Simulation summary

crystal, symmetry, theory, density of states within about 0.2 eV of the Fermi energy [states/eV per atom], Hill shear modulus [GPa], E_Hill [GPa], polycrystalline Poisson's ratio ν (Hill average), longitudinal sound speed in the polycrystalline material [km s⁻¹], polycrystalline transverse sound velocity [km s⁻¹]
V2NbC, "Cmcm, no. 63", DFT (PBEsol), 0.517, 153.3, 384.8, 0.255, 7.934, 4.550